DFT results

Ni2Sn (space group P63/mmc, hexagonal) was studied in DFT-LDA, where its mean atomic volume equals 13 Å^3/atom.

Within rev-vdW-DF2, Pb2Cd3S4Se (space group Imm2) (+0.75% biaxial strain in the (001) plane) (remark: doubtful) is found to have an electron effective mass m* of 1.10 m0.

NaNbO3 (space group R3c) was studied in GGA-PBE (remark: doubtful), where its hole effective mass mh* harmonically averaged over directions equals 2.896 m0.

Within DFT-LDA, ordered W0.5Mo0.5SeTe (space group P-6m2, hexagonal) is found to have a mean atomic volume of 21 Å^3/atom.

Within DFT-LDA, Mn3Co3Sn2 (space group Amm2, orthorhombic) (-1% equibiaxial strain in (001)) is found to have a N(E) within ~0.2 eV of EF of 1.375 states/eV per atom, a spin polarization P close to the Fermi level of -25.44 % and a maximum local spin moment of 2.069 Bohr magnetons.

GaAl2BN4 (space group Aem2, orthorhombic) was studied in MS2 (remark: doubtful: it includes the strain energy of another functional's geometry), where its E − E(I-4 ordering) equals 2.260 meV per atom.

In3PAs2 (space group P63mc) was studied in PBE+D3, where its mean atomic volume equals 28 Å^3/atom.

ZnSn3 (space group P63/mmc) was studied in SevenNet-l3i5 (machine-learned potential), where its enthalpy of formation equals 0.1 eV atom⁻¹.

Within GGA-PBE, RbAlH4 (space group I-4m2) is found to have a computed minimum vertical band gap of 4.330 eV.

Within Stillinger-Weber (force field), a sheet of MoSeTe (+1.2% biaxial strain in its plane) is found to have a strain energy per atom of 3.553 meV per atom and a mean normal membrane stress (tension positive) of 1.351 N/m.

FePtNi6 (space group P4/mmm) (-3% biaxial strain in the (001) plane) was studied in EAM (force field), where its strain energy per atom equals 12.25 meV per atom and its average in-plane stress (tensile positive) equals -6.313 GPa.

ordered BeZnSe0.5S0.5Te (space group P3m1, trigonal) was studied in GGA-PBEsol, where its electron effective mass m* equals 0.25 m0.